Simulation summary

Compound & Space group & System & Theory & Remark & Nearest-neighbour Sc–O distance, charge state +1 [Å] & off-centre displacement of the Sc atom at charge +1 [Å] \\
\hline
lead zirconium oxide (PbZrO3) & Pbam & Sc_Zr & DFT (r2SCAN) & this charge state isn't settled & 2.07 & 0.07 \\
magnesium zinc oxide (MgZnO2) & Pmc21 & Sc_Zn, alloy with ordered site occupancies & hybrid DFT (HSE06) & - & 1.97 & 0.06 \\